Within DFT-r2SCAN, AgAlTe2 (I-42d) is found to have a formation energy of -0.44 eV/atom.
Within PET-OMAD-S (machine-learned potential), HgP₄ (P2₁/c, No. 14) is found to have a formation energy of 0.04 eV/atom.